First-principles data

At the r²SCAN level, Zr3Ba4O10 (space group I4/mmm, no. 139) (at 4 GPa) shows a m_e* of 0.53 m_e.

According to GGA-PBEsol, Fe2BaN4O14 (space group C2/c, no. 15) has a ρ_calc of 3.144 g/cm^3, an average nearest-neighbour interatomic distance of 1.411 Å, a unit cell dimension a of 9.805 Å, a length of lattice vector b of 11.48 Å, a c lattice constant of 9.973 Å and a conventional-cell β of 95.29 °.

According to GGA-PBEsol, Ga4SnS7 (space group Pc, no. 7) (+2% biaxial strain in the (001) plane, other dimensions held) has a m_h* (harmonic average over directions) of 1.518 m_e, a strain energy E_s of 4.234 meV/atom and a ⟨σ_∥⟩ (tension positive) of 1.520 GPa.

At the vdW-DF-cx level, Pb5GeO8 (space group P-1, no. 2) (-1% biaxial strain in the (001) plane) (remark: doubtful) shows a m_e* of 1.30 m_e.

At the GW (G0W0@HSE06) level, CuGaP2Se6 (space group P-31c) (on the lattice of AgGaP2Se6) shows a calculated minimum direct band gap of 1.349 eV.

At the r²SCAN level, Ga3Al3As4Sb2 (space group P3m1) shows a formation energy of -0.38 eV atom⁻¹.

At the MACE-MPA-0 (machine-learned potential) level, Pt3Fe2Mo (space group P4/mmm, no. 123) (-0.8% biaxial strain in the (001) plane) shows a V/N of 14.4 Å³ per atom.

According to PET-OMAD-S+D3(BJ) (machine-learned potential), MgNa2I4 (space group Cmmm, no. 65) has a compression modulus of 15 GPa.

At the r²SCAN level, NiCoSi2 (space group P2_1, no. 4) (+5.4% shear strain between [010] and [001]) shows an electronic density of states near the Fermi level (within about 0.2 eV) of 0.390 states/eV per atom, a strain energy E_s of 10.34 meV/atom and a τ of 5.603 GPa.

At the TASK level, Co12Ag3Pd (space group P-6m2) (on the lattice of Co12Cu3Pd) shows a calculated band-gap energy of 0.00 eV.

At the revM06 level, GaTlF6 (space group R-3, no. 148) shows a calculated minimum direct band gap of 7.296 eV.

According to GW (G0W0@HSE06), CS2 (space group Cmce) (at 4 GPa) has a calculated band-gap energy of 4.20 eV.